DFT results

LAK on r2SCAN geometries gives a Ga atom (bonded to 4 O; to 5 O without the defect; 2.46 Å from the defect) at interstitial H (charge -1; as a hydroxyl; nearest metals Ga at 2.4 Å, In at 2.4 Å, Ga at 2.5 Å, Zn at 2.6 Å and Ga at 2.7 Å) in amorphous In-Ga-Zn oxide (In:Ga:Zn = 1:4:1) (remark: such values missed their lab check; a learned potential made the glass; metals trap two of the electrons, and in HSE06 such forms are almost never as stable as charge +1) a ⁷¹Ga quadrupole coupling constant (C_Q) of 15.8 MHz.
LAK on r2SCAN geometries predicts that a Ga atom (bonded to 5 O at 1.88 to 2.02 Å) in non-crystalline Ga-Zn oxide of metal composition Ga:Zn = 1:2 (non-defective cell, melt-quench realization 6) (remark: such values missed their lab check; a learned potential made the glass) has a ⁷¹Ga quadrupole coupling constant (C_Q) of 22.0 MHz.
LAK on r2SCAN geometries gives a Ga atom (bonded to 4 O at 1.76 to 1.95 Å) in non-crystalline In-Ga oxide of metal composition In:Ga = 2:1 (non-defective cell, melt-quench realization 7) (remark: such values missed their lab check; a learned potential made the glass) a ⁷¹Ga quadrupole coupling constant (C_Q) of -26.9 MHz.
LAK on r2SCAN geometries predicts that a Ga atom (bonded to 5 O; 3.06 Å from the defect) at interstitial H (charge +1; as a hydroxyl; nearest metals Ga at 2.3 Å, Ga at 2.3 Å, Ga at 2.5 Å, Ga at 2.5 Å and Ga at 3.1 Å) in Ga2O3 with an amorphous structure (remark: such values missed their lab check; a learned potential made the glass) has a ⁷¹Ga quadrupole coupling constant (C_Q) of -19.2 MHz.
LAK on r2SCAN geometries predicts that a Ga atom (bonded to 4 O; 3.37 Å from the defect) at an O vacancy with one H 3.9 Å away (charge -1; as H on metal; the missing O was bonded to 1 Ga and 3 Zn; the metals nearest to the vacant site are Ga at 1.6 Å, Zn at 1.6 Å, Ga at 2.0 Å, Ga at 3.2 Å and Ga at 3.3 Å) in a-In–Ga–Zn–O with cation ratio In:Ga:Zn = 1:3:2 (remark: such values missed their lab check; a learned potential made the glass; it may ionize in a larger cell; metals trap two of the electrons, and in HSE06 such forms are almost never as stable as charge +1) has a ⁷¹Ga quadrupole coupling constant (C_Q) of -11.8 MHz.
LAK on r2SCAN geometries gives a Ga atom (bonded to 5 O; 2.54 Å from the defect) at an O vacancy (charge +2; the missing O was bonded to 1 In, 1 Ga and 2 Zn; nearest metals In at 2.2 Å, Zn at 2.3 Å, Ga at 2.5 Å, Zn at 2.6 Å and In at 3.6 Å) in a-In–Ga–Zn–O with cation ratio In:Ga:Zn = 3:2:1 (remark: such values missed their lab check; a learned potential made the glass; includes a lasting rearrangement of the glass) a ⁷¹Ga quadrupole coupling constant (C_Q) of -12.7 MHz.
LAK on r2SCAN geometries gives a Ga atom (bonded to 5 O; 3.76 Å from the defect) at an O vacancy (charge +2; the missing O was bonded to 3 Ga; nearest metals Ga at 2.2 Å, Ga at 2.3 Å, Ga at 2.3 Å, Ga at 3.4 Å and In at 3.4 Å) in non-crystalline In-Ga oxide of metal composition In:Ga = 1:5 (remark: such values missed their lab check; a learned potential made the glass; the sign means little, as η is near 1) a ⁷¹Ga quadrupole coupling constant (C_Q) of -15.5 MHz.
LAK on r2SCAN geometries gives a Ga atom (bonded to 4 O; 2.86 Å from the defect) at an O vacancy (charge +2; the missing O was bonded to 2 In and 1 Ga; nearest metals Ga at 2.1 Å, In at 2.2 Å, In at 2.4 Å, Ga at 2.9 Å and Ga at 3.4 Å) in amorphous In-Ga oxide (In:Ga = 1:2) (remark: such values missed their lab check; a learned potential made the glass) a ⁷¹Ga quadrupole coupling constant (C_Q) of -14.3 MHz.